First-principles data

According to harmonic transition-state theory on optB88-vdW//rev-vdW-DF2, the reaction NH3* + I* → NH2* + HI* on Mo(110) precovered with 6.2 I per nm² (cell cross-section 1.12 nm^2) (remark: the same calculation in rev-vdW-DF2 missed its lab check on clean surfaces' barriers; the barrier may be too high, as the path starts above the reactants' lowest state) has a log10 of the forward rate constant in site⁻¹ s⁻¹ at 200 °C and unit coverages of -5.2, a log10 of the forward rate constant in site⁻¹ s⁻¹ at 300 °C and unit coverages of -2.1, a log10 of the forward rate constant in site⁻¹ s⁻¹ at 400 °C and unit coverages of 0.2 and a log10 of the site-normalized backward rate constant in s⁻¹ at unit coverages, 300 °C of 10.6. At the binary-encounter-Bethe (BEB) theory on G0W0 levels//ωB97X-D3(BJ) level, gaseous ZrEtCl3 (name: trichloro(ethyl)zirconium) (remark: not checked against measurements) shows a Maxwellian electron-impact ionization rate coefficient at T_e = 2 eV of 3.8e-16 m³/s, a Maxwellian electron-impact ionization rate coefficient at T_e = 3 eV of 3.7e-15 m³/s, a Maxwellian electron-impact ionization rate coefficient at T_e = 5 eV of 2.7e-14 m³/s and a Maxwellian electron-impact ionization rate coefficient at T_e = 10 eV of 1.4e-13 m³/s. At the r2SCAN molecular dynamics level, one impact of a neutral 50 eV Ar atom on hydroxylated monoclinic HfO2(001), with 7.6 bridging OH per nm², after adding 7.6 HF per nm² (incident along the normal, aimed at a point 0.1 Å from the highest Hf atom, on a line that passes 0.70 Å from F at the top and 1.99 Å from H at the top, slab at 0 K, depths below the host's highest atom, negative above it) (remark: the total energy wasn't well conserved; one trajectory, not a mean) shows a PE gain (t = 0.8 fs) of -0.02 eV, a PE gain (t = 5 fs) of 0.11 eV, a PE gain (t = 9.2 fs) of 1.74 eV, a PE gain (t = 13.4 fs) of 9.57 eV, a PE gain (t = 16.1 fs) of 13.93 eV and a PE gain (t = 19.1 fs) of 11.75 eV. According to DFT-HSE06, indium hopping between interstitial positions in θ-Al2O3 (space group C2/m, no. 12) (path: the lowest for long-range travel along one line, charge +1) (remark: a rival form or path lies close; not checked against measurements) has a lowest eigenvalue of the saddle-point elastic dipole tensor relative to the orientation-averaged ground state (positive for lattice expansion) of -29.8 eV, a middle eigenvalue of ΔP = P_saddle − ⟨P_ground state⟩, with ⟨ ⟩ the average over orientations (positive for lattice expansion) of -6.2 eV and a largest eigenvalue of ΔP_ij = P_ij(saddle) − ⟨P_ij(ground state)⟩ averaged over orientations (positive for lattice expansion) of 12.6 eV. According to DFT-HSE06, the (V_O–Hf_Ga) defect complex in β-Ga2O3 (space group C2/m, no. 12) (Ga site of CN 6 (mean Ga–O 2.00 Å) plus O site of CN 4 (mean O–Ga 2.01 Å), net spin 1 μB at charge +2, 0 μB at charge +1, metastable at charges +2 and +1) (remark: one charge is never the lowest (negative U); the pair isn't bound at some charges) has a generalized coordinate change ΔQ, charge states +2/+1 of 3.76 amu^½ Å and a max. atomic displacement, +2/+1 of 0.32 Å. According to DFT-HSE06, interstitial Ir in beta-Si3N4 (space group P63/m) (charge 0, spin 1/2, about C1 symmetry, nucleus: Si with 4 N at 1.74 to 1.82 Å and 1 Ir at 2.34 Å, 2.34 Å from the atom with the most spin) (remark: the isotropic part lacks core polarization) has a smallest-magnitude principal value of the ²⁹Si hyperfine tensor of 11.0 MHz, a ²⁹Si A-tensor principal component of second-largest magnitude of 12.4 MHz and a ²⁹Si principal hyperfine coupling constant of largest magnitude of 13.1 MHz. At the transition-state theory with Eckart tunneling on PW6B95-D3(BJ)//ωB97X-D3(BJ) level, RhF6 + Ga(CH3)3 → Rh(CH3)F5 + Ga(CH3)2F (gas-phase ligand exchange) (remark: not checked against measurements; in ωB97M-V at 300 °C it's limited by collisions, so only an upper bound; one step's saddle wasn't found in DFT; overstated, as the saddle lies below the reactants; the pair may be trapped as a complex) shows a common logarithm of the high-pressure limiting rate coefficient in cm³ molecule⁻¹ s⁻¹ at 100 °C of -9.6, a common logarithm of the high-pressure limiting rate coefficient in cm³ molecule⁻¹ s⁻¹ at 200 °C of -9.5, a common logarithm of the high-pressure limiting rate coefficient in cm³ molecule⁻¹ s⁻¹ at 300 °C of -9.5 and a common logarithm of the high-pressure limiting rate coefficient in cm³ molecule⁻¹ s⁻¹ at 400 °C of -9.5. At the DD-RSH-CAM level, the Ru_Ga defect in ordered Ga0.5Al0.5Sb (space group P-4m2, no. 115) (chemically ordered alloy) (remark: a charge may not be stable) shows a lowest thermodynamically stable charge state of -2 e. According to ωB97M-V/C-PCM//B3LYP-D4, the aqueous cleavage of the Si-As bond of SiH2(OH)-AsH2 (a cluster model of arsenic-doped silicon) by water (helped by NH3) (3 added explicit waters, c(etchant) = 1 mol/L, along the associative path) (remark: this method missed its lab check) has a reactant-complex free energy at 25 °C, referenced to the free reactants of 19.4 kJ mol⁻¹, a relative Gibbs energy of TS1 (Si-O bond forming and H transfer, 25 °C, separated reactants taken as zero) of 54.1 kJ mol⁻¹, a ΔG(INT1, adduct) at 25 °C relative to separated reactants of 28.2 kJ mol⁻¹, a ΔG of TS2 vs. separated reactants (Si–As cleavage, 25 °C) of 28.8 kJ mol⁻¹, a ΔG(IM2) relative to isolated reactants (bond cleaved, new group on central atom, T = 25 °C) of -1.9 kJ mol⁻¹ and a ΔG(TS3, H transfer) vs. separated reactants at 25 °C of 17.1 kJ mol⁻¹. According to DFT-PBEsol, the band of the La-O stretch of OH bonded to La (one mode per cell) at the reacting site before the step La-O-H* + HfCl4 → La-O-HfCl3* + HCl (earlier: LaCp3 binds at O-H and loses Cp as CpH, then H2O replaces the grafted group's Cp with OH, releasing CpH (twice)) on (101) surface of α-cristobalite SiO2 with 4.9 Q³ silanols/nm² (supercell cross-section 1.6 nm²) (remark: not checked against measurements; other bonds also changed, which the equation doesn't show; less sure, as it couples to atoms that were held) has an IR intensity per cell from the dynamic dipole normal to the surface of 140 km/mol. According to LAK on r2SCAN geometries, the metal atom (of those within 4 Å) whose 1s level changes most at an O vacancy (charge +2) in amorphous InGaZnO4 generated with a cooling rate of 3 K/ps (remark: such values missed their lab check; a learned potential made the glass; some sites include a lasting rearrangement of the glass) has an arithmetic mean of the unsigned ⁶⁷Zn quadrupole couplings C_Q (eQV_zz/h) at 12 such zinc sites of 37.3 MHz, a ⁶⁷Zn C_Q magnitude (min of 12 Zn sites) of 20.0 MHz, a maximum absolute nuclear quadrupole coupling constant C_Q of zinc-67 among 12 sites where that atom is zinc of 55.7 MHz, a 1σ dispersion in the magnitude of C_Q (e²qQ/h) for ⁶⁷Zn over 12 zinc sites of 12.9 MHz and a ⁶⁷Zn NQCC magnitude abs(C_Q), averaged over the 8 sites where it is bonded to 4 O of 29.7 MHz. At the rev-vdW-DF2 level, IrF6* on CH3-precovered Ir(211), 6.4 CH3 nm⁻² (cell cross-section 1.09 nm^2) shows a net charge of the adsorbed species by Bader analysis of -1.34 e, an adsorption-induced work function change of 1.95 eV and a highest-frequency harmonic mode of the adsorbate of 623 cm^-1.